Calculated properties

SiO₂(101) (α-cristobalite) with a surface hydroxyl density of 4.9 nm⁻² in the form of single silanols, etch step (*O)3SiF + FNO(g) → (*O)2SiF2 + *ONO (FNO breaking the Si-O back bond), surface unit cell of 1.63 nm²; transition-state theory on HSE06-D3(BJ)//r²SCAN+rVV10 (remark: r2SCAN+rVV10 missed its lab check on barriers; a lower path may exist); log10 r (r in s⁻¹ per free site) from the gas phase at 1 Torr, 25 °C -10.2; log10 r (r in s⁻¹ per free site) from the gas phase at 1 Torr, 250 °C -5.5; log10 r (r in s⁻¹ per free site) from the gas phase at 1 Torr, 600 °C -2.8; log10 of the first-order rate constant in s⁻¹ for reaction of the adsorbed reactant at 25 °C -5.6; log10 of the first-order rate constant in s⁻¹ for reaction of the adsorbed reactant at 250 °C 1.6; log10 of the first-order rate constant in s⁻¹ for reaction of the adsorbed reactant at 600 °C 5.4
H-covered Ru(0001) (θ = 1 ML, fcc sites), C atom (bonded to 2 H and 2 C; one of 2 alike) of intact adsorbed 3-hexyne, coverage = 0.99/nm2; PBEsol ΔSCF on r²SCAN+rVV10 geometries (remark: its lab check passed, but had no case like this; at best metastable, as a reacted form is lower; a bond of the surface opens); C 1s core-level binding energy (CLBE, Fermi-level reference, aligned to one measured peak) 284.52 eV
gas-phase silylation Ti(N(CH3)2)3Cp + Si2H6 → Ti(N(CH3)2)2(SiH3)Cp + SiH3N(CH3)2; ωB97M-V//ωB97X-D3(BJ) (remark: not checked against measurements); enthalpy change of the reaction at 298 K 0.1 kJ mol⁻¹; ΔGr at 1 bar and 100 °C -6.1 kJ mol⁻¹; ΔGr at 1 bar and 200 °C -7.8 kJ mol⁻¹; ΔGr at 1 bar and 300 °C -9.5 kJ mol⁻¹; ΔGr at 1 bar and 400 °C -11.1 kJ mol⁻¹
pristine (101) face of TiO₂ in the anatase structure, ordered monolayer of the thiol C12H10S (R-SH → RS* + H*, R = biphenyl-4-yl, H* on a surface anion), packing density 2.58 molecules/nm², 1 per supercell; rev-vdW-DF2 (remark: this kind of calculation missed its lab check); height of the monolayer's topmost atom above that of the uncoated surface, excluding hydrogen atoms 6.1 Å
zinc-blende gallium(III) arsenide, interstitial Li atom, μi = μi(pure element) for every species; HSE06 (remark: a lower state may be missing; not checked against measurements); defect formation enthalpy with the Fermi energy at midgap -0.36 eV; preferred defect charge q with the electron chemical potential at mid-gap 1 e; formation energy at the VBM for charge state +1 -1.04 eV
a 5-layer stack of MoS2 in AbA BcB AbA BaB AcA stacking, sites lettered from the bottom, anions in capitals; LDA (remark: not checked against measurements); perpendicular separation of neighbouring atomic planes across the gap between layers 1 and 2 from the bottom 2.893 Å; perpendicular separation of neighbouring atomic planes across the gap between layers 2 and 3 from the bottom 2.897 Å; perpendicular separation of neighbouring atomic planes across the gap between layers 3 and 4 from the bottom 2.929 Å; perpendicular separation of neighbouring atomic planes across the gap between layers 4 and 5 from the bottom 2.895 Å
alpha-aluminium oxide, C–O complex (C(Al)–Oᵢ), charge +2, spin 1/2, about C1 symmetry, nucleus: O with 1 O at 1.40 Å and 1 C at 1.41 Å, part of the defect, 2.08 Å from the atom with the most spin; DD-PBE0 on HSE06 geometries; isotropic ¹⁷O hyperfine constant A_iso -155 MHz; anisotropic ¹⁷O hyperfine coupling constant b (A∥ = a + 2b) -13.1 MHz; spin density integrated over the atom's Voronoi cell 0.075 electrons
*SiHF₂ → *SiF₂ + *H over Mo(111); harmonic transition-state theory on r²SCAN+rVV10//rev-vdW-DF2 (remark: the same calculation in rev-vdW-DF2 missed its lab check on barriers); 200 °C forward rate constant, log10(k/s⁻¹) 10.5; 300 °C forward rate constant, log10(k/s⁻¹) 11.0; 400 °C forward rate constant, log10(k/s⁻¹) 11.3; base-10 logarithm of the per-site reverse rate constant in s⁻¹ at 300 °C and unit coverages 9.3